Calculated properties

When Mn₂GaSi (#123) is calculated with HSE06 (remark: doubtful; without LO-TO splitting), the highest optical phonon frequency at Γ is 214 cm⁻¹.
When Ga₂Al₂As₃Sb (#35) (+2% uniaxial strain along [010]) is calculated with GFN1-xTB (tight binding) (remark: without LO-TO splitting), the highest optical phonon frequency at Γ is 330 cm⁻¹.
We ran PET-OMAD-S (machine-learned potential) on Pd₃Zn (#139) (remark: without LO-TO splitting) and found that its highest optical phonon frequency at Γ is 221 cm⁻¹.
We ran r2SCAN on InAlBi₂ (#122) (on the lattice of InGaBi2) (remark: without LO-TO splitting) and found that its highest optical phonon frequency at Γ is 284 cm⁻¹.
When IrNiSi4 (R-3m) is calculated with HSE06 (remark: without LO-TO splitting), the highest optical phonon frequency at Γ is 394 cm⁻¹.
We ran PBEsol on Zn₂SSe (#115) (remark: without LO-TO splitting) and found that its highest optical phonon frequency at Γ is 315 cm⁻¹.
When MgSc2HfO6 (R-3) is calculated with r2SCAN (remark: without LO-TO splitting), the highest optical phonon frequency at Γ is 665 cm⁻¹.
When Zr₃STe₅ (#156) is calculated with r2SCAN+rVV10 (remark: without LO-TO splitting), the highest optical phonon frequency at Γ is 277 cm⁻¹.
We ran r2SCAN+D3(BJ) on TaVCSe₂ (#156) (remark: without LO-TO splitting) and found that its highest optical phonon frequency at Γ is 590 cm⁻¹.
When Sr3BiBr3 (Pm-3m) is calculated with PBEsol (remark: without LO-TO splitting), the highest optical phonon frequency at Γ is 155 cm⁻¹.
We ran r2SCAN on Ti₂Rh₂Co₃Ni (#69) (+2.4% uniaxial strain along [001], other dimensions held) (remark: without LO-TO splitting) and found that its highest optical phonon frequency at Γ is 275 cm⁻¹.
We ran r2SCAN on Rb₂InGaH₄ (#38) (on the lattice of K2InGaH4) (remark: without LO-TO splitting) and found that its highest optical phonon frequency at Γ is 1667 cm⁻¹.
When TiPt₂S₃Se₃ (#8) (-0.75% biaxial strain in the (001) plane) is calculated with r2SCAN+D3(BJ) (remark: without LO-TO splitting), the highest optical phonon frequency at Γ is 403 cm⁻¹.
We ran PET-MAD-S 1.6 (machine-learned potential) on nickel germanide (#129) (remark: without LO-TO splitting) and found that its highest optical phonon frequency at Γ is 298 cm⁻¹.
When Al₄P₃As (#160) (at 4 GPa) is calculated with PBEsol (remark: without LO-TO splitting), the highest optical phonon frequency at Γ is 476 cm⁻¹.
We ran r2SCAN on NaCaScF6 (P3) (remark: without LO-TO splitting) and found that its highest optical phonon frequency at Γ is 457 cm⁻¹.
When Ca₂InGaN₂ (#99) (at 3 GPa) is calculated with SevenNet-0 (machine-learned potential) (remark: without LO-TO splitting), the highest optical phonon frequency at Γ is 592 cm⁻¹.
We ran r2SCAN on Ga₃Al₂P₃Sb₂ (#44) (remark: without LO-TO splitting) and found that its highest optical phonon frequency at Γ is 419 cm⁻¹.
We ran SevenNet-l3i5+D3(BJ) (machine-learned potential) on BaSrLa4Cd2O10 (I422) (remark: without LO-TO splitting) and found that its highest optical phonon frequency at Γ is 619 cm⁻¹.
When HfTi₂SiO₈ (#44) is calculated with PBEsol (remark: without LO-TO splitting), the highest optical phonon frequency at Γ is 837 cm⁻¹.
We ran HISS on MgYSn₂ (#123) (+0.75% shear strain between [001] and [110]) (remark: without LO-TO splitting) and found that its highest optical phonon frequency at Γ is 212 cm⁻¹.
We ran PBEsol on GaB₃Sb₂As₂ (#8) (+2% uniaxial strain along [010]) (remark: without LO-TO splitting) and found that its highest optical phonon frequency at Γ is 622 cm⁻¹.
When Mg₄ZnCd₃Hg₄ (#215) (on the lattice of Mg4ZnCd3In4) is calculated with PET-OMAD-S (machine-learned potential) (remark: without LO-TO splitting), the highest optical phonon frequency at Γ is 200 cm⁻¹.
We ran optB88-vdW on TiNBr (R-3m) (remark: without LO-TO splitting) and found that its highest optical phonon frequency at Γ is 616 cm⁻¹.
When HfIr₂Ga (#139) (-1.6% biaxial strain in the (001) plane) is calculated with r2SCAN (remark: without LO-TO splitting), the highest optical phonon frequency at Γ is 208 cm⁻¹.
When ZnBiO2I (I4mm) is calculated with HSE06 (remark: without LO-TO splitting), the highest optical phonon frequency at Γ is 498 cm⁻¹.
We ran PET-OMAD-S (machine-learned potential) on In7N3Sb4 (R3) (at 6 GPa) (remark: without LO-TO splitting) and found that its highest optical phonon frequency at Γ is 547 cm⁻¹.
When Ta₆C₅ (#12) (+2% biaxial strain in the (001) plane) is calculated with PBEsol (remark: without LO-TO splitting), the highest optical phonon frequency at Γ is 730 cm⁻¹.
We ran HSE06 on Ti2ZnAl (I4/mmm) (remark: without LO-TO splitting) and found that its highest optical phonon frequency at Γ is 321 cm⁻¹.
When LiInSeTe (#160) is calculated with PET-OMat-S (machine-learned potential) (remark: without LO-TO splitting), the highest optical phonon frequency at Γ is 317 cm⁻¹.
We ran r2SCAN+D3(BJ) on Ti2SSeTe2 (P3m1) (remark: without LO-TO splitting) and found that its highest optical phonon frequency at Γ is 351 cm⁻¹.
We ran PBEsol on LiTlZrF₆ (#149) (remark: without LO-TO splitting) and found that its highest optical phonon frequency at Γ is 566 cm⁻¹.